gas-phase oxidative addition Pt(CH3)2(cod) + NH3 → PtH(CH3)2(NH2)(cod), cod: 1,5-cyclooctadiene | transition-state theory with Eckart tunneling on r2SCAN-D4//ωB97X-D3(BJ) (remark: the same calculation in ωB97M-V missed its lab check on rates; may be far slower at low pressure) | base-10 logarithm of the limiting high-pressure rate constant k∞ in cm³ molecule⁻¹ s⁻¹ at 100 °C: -40.3 | base-10 logarithm of the limiting high-pressure rate constant k∞ in cm³ molecule⁻¹ s⁻¹ at 200 °C: -34.6 | base-10 logarithm of the limiting high-pressure rate constant k∞ in cm³ molecule⁻¹ s⁻¹ at 300 °C: -30.9 | base-10 logarithm of the limiting high-pressure rate constant k∞ in cm³ molecule⁻¹ s⁻¹ at 400 °C: -28.2
exchange reaction InF3(g) + Si2H6(g) → InHF2(g) + SiH3SiH2F(g) | transition-state theory with Eckart tunneling on PBE0-D3(BJ)//ωB97X-D3(BJ) (remark: not checked against measurements; overstated, as the saddle lies below the reactants) | base-10 logarithm of the limiting high-pressure rate constant k∞ in cm³ molecule⁻¹ s⁻¹ at 100 °C: -12.3 | base-10 logarithm of the limiting high-pressure rate constant k∞ in cm³ molecule⁻¹ s⁻¹ at 200 °C: -12.6 | base-10 logarithm of the limiting high-pressure rate constant k∞ in cm³ molecule⁻¹ s⁻¹ at 300 °C: -12.8 | base-10 logarithm of the limiting high-pressure rate constant k∞ in cm³ molecule⁻¹ s⁻¹ at 400 °C: -12.9
the gas-phase abstraction AlF3 + H → AlF2 + HF | transition-state theory with Eckart tunneling on CCSD(T)//ωB97X-D3(BJ) (remark: this method's rates of abstraction were about tenfold off measurements) | base-10 logarithm of the limiting high-pressure rate constant k∞ in cm³ molecule⁻¹ s⁻¹ at 100 °C: -22.2 | base-10 logarithm of the limiting high-pressure rate constant k∞ in cm³ molecule⁻¹ s⁻¹ at 200 °C: -19.7 | base-10 logarithm of the limiting high-pressure rate constant k∞ in cm³ molecule⁻¹ s⁻¹ at 300 °C: -18.0 | base-10 logarithm of the limiting high-pressure rate constant k∞ in cm³ molecule⁻¹ s⁻¹ at 400 °C: -16.8
the gas-phase ligand exchange AlH(CH3)2 + SiCl4 → AlH(CH3)Cl + SiCl3CH3 | transition-state theory with Eckart tunneling on PW6B95-D3(BJ)//ωB97X-D3(BJ) (remark: not checked against measurements) | base-10 logarithm of the limiting high-pressure rate constant k∞ in cm³ molecule⁻¹ s⁻¹ at 100 °C: -25.6 | base-10 logarithm of the limiting high-pressure rate constant k∞ in cm³ molecule⁻¹ s⁻¹ at 200 °C: -23.4 | base-10 logarithm of the limiting high-pressure rate constant k∞ in cm³ molecule⁻¹ s⁻¹ at 300 °C: -21.9 | base-10 logarithm of the limiting high-pressure rate constant k∞ in cm³ molecule⁻¹ s⁻¹ at 400 °C: -20.9
the gas-phase abstraction CoCl2 + SiH3 → CoCl + SiH3Cl | transition-state theory with Eckart tunneling on PBE0-D3(BJ)//ωB97X-D3(BJ) (remark: not checked against measurements; in ωB97M-V at 300 °C it's limited by collisions, so only an upper bound; part of the path wasn't followed, so the barrier may be higher; overstated, as the saddle lies below the reactants) | base-10 logarithm of the limiting high-pressure rate constant k∞ in cm³ molecule⁻¹ s⁻¹ at 100 °C: -9.4 | base-10 logarithm of the limiting high-pressure rate constant k∞ in cm³ molecule⁻¹ s⁻¹ at 200 °C: -9.3 | base-10 logarithm of the limiting high-pressure rate constant k∞ in cm³ molecule⁻¹ s⁻¹ at 300 °C: -9.3 | base-10 logarithm of the limiting high-pressure rate constant k∞ in cm³ molecule⁻¹ s⁻¹ at 400 °C: -9.2
exchange reaction WCl6(g) + SiH(CH3)3(g) → WHCl5(g) + SiCl(CH3)3(g) | transition-state theory with Eckart tunneling on ωB97M-V//ωB97X-D3(BJ) (remark: not checked against measurements; part of the path wasn't followed, so the barrier may be higher) | base-10 logarithm of the limiting high-pressure rate constant k∞ in cm³ molecule⁻¹ s⁻¹ at 100 °C: -21.0 | base-10 logarithm of the limiting high-pressure rate constant k∞ in cm³ molecule⁻¹ s⁻¹ at 200 °C: -19.6 | base-10 logarithm of the limiting high-pressure rate constant k∞ in cm³ molecule⁻¹ s⁻¹ at 300 °C: -18.6 | base-10 logarithm of the limiting high-pressure rate constant k∞ in cm³ molecule⁻¹ s⁻¹ at 400 °C: -18.0
silyl-transfer reaction TiCl4 + Si2Cl6 → Ti(SiCl3)Cl3 + SiCl4 in the gas phase | transition-state theory with Eckart tunneling on r2SCAN-D4//ωB97X-D3(BJ) (remark: not checked against measurements) | base-10 logarithm of the limiting high-pressure rate constant k∞ in cm³ molecule⁻¹ s⁻¹ at 100 °C: -47.3 | base-10 logarithm of the limiting high-pressure rate constant k∞ in cm³ molecule⁻¹ s⁻¹ at 200 °C: -40.5 | base-10 logarithm of the limiting high-pressure rate constant k∞ in cm³ molecule⁻¹ s⁻¹ at 300 °C: -36.1 | base-10 logarithm of the limiting high-pressure rate constant k∞ in cm³ molecule⁻¹ s⁻¹ at 400 °C: -32.9
gas-phase reaction NH3 + SiF(OSiH3)3 → HF + Si(NH2)(OSiH3)3, second reactant: a molecular model of a fluoride; surface modeled: silica | transition-state theory with Eckart tunneling on r2SCAN-D4//ωB97X-D3(BJ) (remark: not checked against measurements) | base-10 logarithm of the limiting high-pressure rate constant k∞ in cm³ molecule⁻¹ s⁻¹ at 100 °C: -26.8 | base-10 logarithm of the limiting high-pressure rate constant k∞ in cm³ molecule⁻¹ s⁻¹ at 200 °C: -24.1 | base-10 logarithm of the limiting high-pressure rate constant k∞ in cm³ molecule⁻¹ s⁻¹ at 300 °C: -22.3 | base-10 logarithm of the limiting high-pressure rate constant k∞ in cm³ molecule⁻¹ s⁻¹ at 400 °C: -21.0
addition WOF4(g) + N2H4(g) → W(NH2NH)(OH)F4(g) | transition-state theory with Eckart tunneling on r2SCAN-D4//ωB97X-D3(BJ) (remark: not checked against measurements; may be far slower at low pressure) | base-10 logarithm of the limiting high-pressure rate constant k∞ in cm³ molecule⁻¹ s⁻¹ at 100 °C: -17.8 | base-10 logarithm of the limiting high-pressure rate constant k∞ in cm³ molecule⁻¹ s⁻¹ at 200 °C: -17.3 | base-10 logarithm of the limiting high-pressure rate constant k∞ in cm³ molecule⁻¹ s⁻¹ at 300 °C: -16.9 | base-10 logarithm of the limiting high-pressure rate constant k∞ in cm³ molecule⁻¹ s⁻¹ at 400 °C: -16.6
gas-phase reaction HfCpCl3 + SiH(OSiH3)3 → HfHCl3 + Si(OSiH3)3(cyclo[CHCHCHCHCH]), second reactant: a molecular model of a hydride; surface modeled: silica | transition-state theory with Eckart tunneling on r2SCAN-D4//ωB97X-D3(BJ) (remark: not checked against measurements; another of the model's groups binds in the highest saddle, which may lie too low) | base-10 logarithm of the limiting high-pressure rate constant k∞ in cm³ molecule⁻¹ s⁻¹ at 100 °C: -35.5 | base-10 logarithm of the limiting high-pressure rate constant k∞ in cm³ molecule⁻¹ s⁻¹ at 200 °C: -31.6 | base-10 logarithm of the limiting high-pressure rate constant k∞ in cm³ molecule⁻¹ s⁻¹ at 300 °C: -29.0 | base-10 logarithm of the limiting high-pressure rate constant k∞ in cm³ molecule⁻¹ s⁻¹ at 400 °C: -27.2
gas-phase reaction Hf(CH3O)3Cp + Si(OH)(NH2)3 → Hf(OSi(NH2)3)(CH3O)2Cp + CH3OH, second reactant: a molecular model of a silanol on nitride; surface modeled: silicon nitride | transition-state theory with Eckart tunneling on ωB97M-V//ωB97X-D3(BJ) (remark: not checked against measurements; overstated, as the saddle lies below the reactants) | base-10 logarithm of the limiting high-pressure rate constant k∞ in cm³ molecule⁻¹ s⁻¹ at 100 °C: -13.0 | base-10 logarithm of the limiting high-pressure rate constant k∞ in cm³ molecule⁻¹ s⁻¹ at 200 °C: -13.9 | base-10 logarithm of the limiting high-pressure rate constant k∞ in cm³ molecule⁻¹ s⁻¹ at 300 °C: -14.5 | base-10 logarithm of the limiting high-pressure rate constant k∞ in cm³ molecule⁻¹ s⁻¹ at 400 °C: -14.9
the gas-phase addition WOF4 + H2O → W(OH)2F4 | transition-state theory with Eckart tunneling on PW6B95-D3(BJ)//ωB97X-D3(BJ) (ωB97X-V for some structures) (remark: not checked against measurements; may be far slower at low pressure) | base-10 logarithm of the limiting high-pressure rate constant k∞ in cm³ molecule⁻¹ s⁻¹ at 100 °C: -22.4 | base-10 logarithm of the limiting high-pressure rate constant k∞ in cm³ molecule⁻¹ s⁻¹ at 200 °C: -20.6 | base-10 logarithm of the limiting high-pressure rate constant k∞ in cm³ molecule⁻¹ s⁻¹ at 300 °C: -19.3 | base-10 logarithm of the limiting high-pressure rate constant k∞ in cm³ molecule⁻¹ s⁻¹ at 400 °C: -18.3
the gas-phase reaction MoCl5 + Si(OCH3)(OSiH3)3 → Mo(CH3O)Cl4 + SiCl(OSiH3)3, second reactant: a molecular model of a methoxy group; surface modeled: silica | transition-state theory with Eckart tunneling on ωB97M-V//ωB97X-D3(BJ) (remark: not checked against measurements) | base-10 logarithm of the limiting high-pressure rate constant k∞ in cm³ molecule⁻¹ s⁻¹ at 100 °C: -22.7 | base-10 logarithm of the limiting high-pressure rate constant k∞ in cm³ molecule⁻¹ s⁻¹ at 200 °C: -21.7 | base-10 logarithm of the limiting high-pressure rate constant k∞ in cm³ molecule⁻¹ s⁻¹ at 300 °C: -20.9 | base-10 logarithm of the limiting high-pressure rate constant k∞ in cm³ molecule⁻¹ s⁻¹ at 400 °C: -20.4
the gas-phase ligand exchange AlCl3 + SiH2I2 → AlCl2I + SiH2ClI | transition-state theory with Eckart tunneling on CCSD(T)//ωB97X-D3(BJ) (remark: not checked against measurements; its basis overbinds saddles with such heavy atoms, so the barrier is probably too low) | base-10 logarithm of the limiting high-pressure rate constant k∞ in cm³ molecule⁻¹ s⁻¹ at 100 °C: -21.0 | base-10 logarithm of the limiting high-pressure rate constant k∞ in cm³ molecule⁻¹ s⁻¹ at 200 °C: -19.8 | base-10 logarithm of the limiting high-pressure rate constant k∞ in cm³ molecule⁻¹ s⁻¹ at 300 °C: -18.9 | base-10 logarithm of the limiting high-pressure rate constant k∞ in cm³ molecule⁻¹ s⁻¹ at 400 °C: -18.3
silyl-transfer reaction TiF4 + Si2Cl6 → Ti(SiCl3)F3 + SiCl3F in the gas phase | transition-state theory with Eckart tunneling on PW6B95-D3(BJ)//ωB97X-D3(BJ) (remark: not checked against measurements; a far lower saddle may exist; another path may be far faster) | base-10 logarithm of the limiting high-pressure rate constant k∞ in cm³ molecule⁻¹ s⁻¹ at 100 °C: -40.0 | base-10 logarithm of the limiting high-pressure rate constant k∞ in cm³ molecule⁻¹ s⁻¹ at 200 °C: -34.6 | base-10 logarithm of the limiting high-pressure rate constant k∞ in cm³ molecule⁻¹ s⁻¹ at 300 °C: -31.1 | base-10 logarithm of the limiting high-pressure rate constant k∞ in cm³ molecule⁻¹ s⁻¹ at 400 °C: -28.6
the gas-phase reaction Si(CH3)3(N(CH3)2) + Si(CH3)(OSiH3)3 → Si(CH3)4 + Si(OSiH3)3(N(CH3)2), second reactant: a molecular model of a methyl; surface modeled: a low-k organosilicate | transition-state theory with Eckart tunneling on r2SCAN-D4//ωB97X-D3(BJ) (remark: not checked against measurements) | base-10 logarithm of the limiting high-pressure rate constant k∞ in cm³ molecule⁻¹ s⁻¹ at 100 °C: -50.4 | base-10 logarithm of the limiting high-pressure rate constant k∞ in cm³ molecule⁻¹ s⁻¹ at 200 °C: -43.6 | base-10 logarithm of the limiting high-pressure rate constant k∞ in cm³ molecule⁻¹ s⁻¹ at 300 °C: -39.2 | base-10 logarithm of the limiting high-pressure rate constant k∞ in cm³ molecule⁻¹ s⁻¹ at 400 °C: -36.0